corundum (Al₂O₃), Hg(Al) defect, lowest-energy structure taken separately for each charge by r²SCAN (remark: not checked against measurements) => defect relaxation volume in charge state -1 at EF = E_VBM 14.4 Å3, relaxation volume ΔV_rel of the -1 charge state, Fermi energy at the conduction band edge 6.5 Å3, strain derivative of the defect formation energy, dE_f/dε, for biaxial tension in the (001) plane, q = -1, EF at the VBM -526 meV/%, first derivative of the defect formation energy with respect to tensile strain, [100] uniaxial stress, q = -1, Fermi level pinned at the top of the valence band -186 meV/%
beta-Ga₂O₃, W(Ga) defect, lowest-energy structure taken separately for each charge by DD-r2SCAN (remark: not checked against measurements) => defect relaxation volume in charge state +3 at EF = E_VBM 6.6 Å3, relaxation volume ΔV_rel of the +3 charge state, Fermi energy at the conduction band edge 28.2 Å3, strain derivative of the defect formation energy, dE_f/dε, for biaxial tension in the (001) plane, q = +3, EF at the VBM -60 meV/%, first derivative of the defect formation energy with respect to tensile strain, [100] uniaxial stress, q = +3, Fermi level pinned at the top of the valence band 32 meV/%
β-Si3N4 (P63/m), Cr on Si's site, in its lowest form at each charge by HSE06 (remark: not checked against measurements) => relaxation volume in charge state 0 4.6 Å3
fcc Ir (Fm-3m), S on Ir's site by RPBE (remark: the same calculation in PBEsol missed its lab check) => trace of the relaxation volume tensor 2.4 Å3, formation energy sensitivity to equibiaxial tensile strain in the (111) plane, ∂E_form/∂ε -76 meV/%, strain sensitivity of the defect formation energy under [100] uniaxial tensile stress, signed minimum over orientations -37 meV/%, strain sensitivity of the defect formation energy under [100] uniaxial tensile stress, signed maximum over orientations -15 meV/%
monoclinic ZrO2 (P21/c), Si on Zr's site, in its lowest form at each charge by HSE06 (remark: not checked against measurements) => relaxation volume in charge state 0 2.2 Å3, slope of the defect formation energy versus biaxial strain in the (001) plane (tensile positive) for charge state 0 128 meV/%, formation energy change per unit tensile strain under [100] uniaxial stress, defect charge 0 23 meV/%
TiN (Fm-3m), interstitial Ar, most stable site, Ar takes a site of N and pushes that atom out, Ar next to 6 N and 6 Ti, host N displaced off the lattice sites by r²SCAN (remark: rough, from a coarse k-mesh) => trace of the relaxation volume tensor 25.0 Å3
ordered Hf₀.₅Zr₀.₅O₂ (Pc, monoclinic), C(O) defect, ordered alloy, lowest-energy configuration for each charge state by r²SCAN (remark: not checked against measurements) => defect relaxation volume in charge state -2 at EF = E_VBM 8.4 Å3, relaxation volume ΔV_rel of the -2 charge state, Fermi energy at the conduction band edge 4.2 Å3, strain derivative of the defect formation energy, dE_f/dε, for biaxial tension in the (001) plane, q = -2, EF at the VBM -111 meV/%, first derivative of the defect formation energy with respect to tensile strain, [100] uniaxial stress, q = -2, Fermi level pinned at the top of the valence band 19 meV/%
wurtzite GaN (P6₃mc, hexagonal), Tiᵢ defect, lowest-energy structure taken separately for each charge by HSE06 (remark: not checked against measurements) => defect relaxation volume in charge state +3 at EF = E_VBM 16.4 Å3, relaxation volume ΔV_rel of the +3 charge state, Fermi energy at the conduction band edge 34.7 Å3, strain derivative of the defect formation energy, dE_f/dε, for biaxial tension in the (001) plane, q = +3, EF at the VBM -399 meV/%, first derivative of the defect formation energy with respect to tensile strain, [100] uniaxial stress, q = +3, Fermi level pinned at the top of the valence band -135 meV/%